DFT results

1. otherwise hydrogen-covered silicon (110) face, band of the Si-H stretch of SiH3 bonded to Ge (one mode per cell) at the reacting site before the step SiH3* → SiH* + H2(g) (at two bonded surface atoms (Ge-SiH3 and Ge-H)), in-plane cell area of 1.3 nm²: GGA-PBEsol (remark: not checked against measurements) infrared intensity per cell for polarization perpendicular to the surface 0.1 km/mol